cesium nickel chloride (Cs3NiCl5) (space group I4/mcm, tetragonal) | r2SCAN+U+rVV10 | volume: 33.2 Å³ per atom
manganese aluminum tin silicide (Mn2AlSn3Si3) (space group I4mm, tetragonal) | r²SCAN | volume: 17.7 Å³ per atom
B2TeS2 (space group P-1) | r2SCAN+rVV10 | volume: 19.5 Å³ per atom
titanium technetium oxide (Ti2TcO6) (space group C2/m, monoclinic) | r²SCAN | volume: 11.7 Å³ per atom
SrV3Si2 (space group C2/m) | r²SCAN | volume: 20.1 Å³ per atom
CoWO3(BO3) (space group P-3, trigonal) | r2SCAN+U | volume: 10.2 Å³ per atom
gold selenide (AuSe3) (space group P2/c, monoclinic), NSP calculation | optB86b-vdW | volume: 23.8 Å³ per atom
Y2PtP2S (space group P-1, triclinic) | r2SCAN+rVV10 | volume: 19.7 Å³ per atom